Calculations on MnGeTe3 (R-3) with DFT (r2SCAN) (remark: doubtful: it includes the strain energy of another functional's geometry) yield an energy of formation of -0.27 eV/atom.

Calculations on monoclinic HfVS2Se2 (Pm) with rVV10 yield an energy of formation of -1.10 eV/atom.